Computed values

crystal, symmetry, functional, result
strontium magnesium molybdate double perovskite, No. 14, r²SCAN, ΔHf -2.9 eV per atom
Ba3S7Th, No. 44, r2SCAN+rVV10 shifted to the HSE06 gap, long-wavelength limit of the optical refractive index n∞ 2.25; electronic dielectric constant 5.05; index of refraction at 589 nm 2.35; long-wavelength birefringence 0.080; optical anisotropy Δn (589 nm) 0.088; Abbe value 17
In5I5Br, C2/m, r2SCAN+rVV10, electric field gradient Vzz at Br 1.38 ×10²¹ V/m²; Br-site field-gradient asymmetry parameter 0.73; abs(CQ) for Br 10.3 MHz; position of the highest-frequency peak in the bromine NQR spectrum 5.57 MHz
Ca5Ag6In, Immm, r²SCAN, silver 4d occupation number per atom 9.9; centre of gravity of the occupied Ag 4d states with respect to the Fermi energy -5.08 eV; indium 5s occupation number per atom 1.6; centre of gravity of the occupied In 5s states with respect to the Fermi energy -5.31 eV; indium 5p occupation number per atom 3.0; centre of gravity of the occupied In 5p states with respect to the Fermi energy -2.33 eV
Mg6Ir3Zn, C2/m, r²SCAN, Ir 5d projected DOS at the Fermi level (states/eV per Ir atom) 0.66; Zn 3d projected DOS at the Fermi level (states/eV per Zn atom) 0.008
AuIr2Sn4, No. 166, r²SCAN, absorption cross section per unit volume of a small sphere in water from 400 to 700 nm 15 μm²/μm³; absorption cross section per unit volume of a small sphere in water from 700 to 1350 nm 6.5 μm²/μm³
La2CuZn3, Fmmm, r²SCAN, Im ε_inter at ħω = 0.5 eV 81; Im ε_inter at ħω = 0.75 eV 48; Im ε_inter at ħω = 1 eV 40; Im ε_inter at ħω = 1.25 eV 36; Im ε_inter at ħω = 1.5 eV 26; Im ε_inter at ħω = 2 eV 14
Pt6AuAl, P4/mmm, r²SCAN, optical reflectivity R at 450 nm 61 %; optical reflectivity R at 550 nm 65 %; optical reflectivity R at 633 nm 66 %; optical reflectivity R at 650 nm 66 %
Au5ClRb6, No. 12, r²SCAN, average Bader charge of Rb 0.81 e; average Bader charge of Au -0.79 e; average Bader charge of Cl -0.86 e
NbBS, R-3m, r2SCAN+rVV10, Im ε_inter at ħω = 0.5 eV 28; Im ε_inter at ħω = 0.75 eV 29; Im ε_inter at ħω = 1 eV 18; Im ε_inter at ħω = 1.25 eV 9.5; Im ε_inter at ħω = 1.5 eV 8.0; Im ε_inter at ħω = 2 eV 10
GdPt, No. 62, r²SCAN, Im ε_inter at ħω = 0.5 eV 44; Im ε_inter at ħω = 0.75 eV 35; Im ε_inter at ħω = 1 eV 33; Im ε_inter at ħω = 1.25 eV 26; Im ε_inter at ħω = 1.5 eV 14; Im ε_inter at ħω = 2 eV 14
NiAs-type MoN, P63/mmc, r²SCAN, Im ε_inter at ħω = 0.5 eV 76; Im ε_inter at ħω = 0.75 eV 34; Im ε_inter at ħω = 1 eV 21; Im ε_inter at ħω = 1.25 eV 14; Im ε_inter at ħω = 1.5 eV 8.0; Im ε_inter at ħω = 2 eV 13
LiLa2Rh4As3, P-4m2, r²SCAN, absorption cross section per unit volume of a small sphere in water from 400 to 700 nm 14 μm²/μm³; absorption cross section per unit volume of a small sphere in water from 700 to 1350 nm 5.6 μm²/μm³
InP2RbS7, No. 5, HSE, calculated Eg 3.2 eV
cotunnite-type PbBr2, Pnma, r2SCAN+rVV10, single-crystal elastic constant C11 38.7 GPa; single-crystal elastic constant C12 25.8 GPa; single-crystal elastic constant C13 15.1 GPa; single-crystal elastic constant C22 43.5 GPa; single-crystal elastic constant C23 22.0 GPa; single-crystal elastic constant C33 38.8 GPa
Ru (ruthenium), No. 166, r²SCAN, Re εr at 633 nm wavelength -7.1; imaginary part of the dielectric function at 633 nm 60